We ran PBEsol on monoclinic Li2BeSiTe4 (#5) and found that its volume is 26.9 Å³/atom.